| crystal | space group | case | functional | remark | result |
|---|---|---|---|---|---|
| AuRuTa (110) | #107 | 11.7 Å thick film | PBEsol+DMFT | - | largest lasting moment of a d shell in the paramagnet 0.125 μB; largest instantaneous moment of a d shell 1.508 μB; mass enhancement of the quasiparticles 1.085 |
| La2GeI2 | #166 | two-dimensional structure, layer count 2 | HSE06+D3 | - | mean electron effective mass 0.27 m_e |
| Cu3YLa2O6 | #12 | - | SevenNet-0 (machine-learned potential) | - | formation energy -2.37 eV/atom |
| WTaS3Se | #6 | two-dimensional structure, layer count 2 | DFT (LDA) | doubtful | work function 5.82 eV |
| Ba2SrNBi | P4/mmm | - | DFT-r2SCAN | - | lattice constant a 5.528 Å; lattice constant c 5.292 Å; density 6.010 g/cm³; mean distance to the nearest neighbour 2.929 Å; mean distance from Sr to its 2 nearest neighbours 2.646 Å |
| Al4Cu2Fe | #139 | Ga substituting for Al, 1 out of 20 | r²SCAN+rVV10 | - | density of states within about 0.4 eV of the Fermi level 0.453 states/eV per atom |
| Hg2B23P10As10Sb5 | #5 | pair in the far arrangement | DFT (LDA) | doubtful: it includes the strain energy of another functional's geometry | interaction energy of the pair (negative for attraction) -0.700 eV |
| Ti2RhS4 | C2/m | - | DFT-PBEsol | - | elastic Debye temperature 482.7 K |
| Mo4S5Se2Te | #6 | two-dimensional structure, 1-layer slab | HISS | doubtful | ionization energy 5.83 eV |
| Mo2S2SeTe | - | sheet | HISS | - | calculated widest gap near the Fermi level 2.010 eV; calculated gap between filled and empty levels 2.010 eV |
| Ir2NbTiY | #119 | Au substituting for Ir, 1 out of 10 | BEEF-vdW | doubtful: it includes the strain energy of another functional's geometry | substitution energy 1.54 eV |
| RbSb (001) | #19 | 19.1 Å thick film | sX-LDA | - | ionization energy 2.45 eV |
| In8As7Sb | R3 | N substituting for As (site 2 of 3), 1 in 14 | MS-B86bl | doubtful: it includes the strain energy of another functional's geometry | substitution energy 1.77 eV |
| Mg2Cu4SiGeSe7S | #6 | - | DFT-PBEsol | - | mean electron effective mass 0.09 m_e |
| YInI6 | - | sheet | mTASK | - | ionization energy 7.05 eV |
| AuCuCs2Br6 | #139 | - | r²SCAN+rVV10 | - | hole mass (harmonic mean over directions) 0.467 m_e |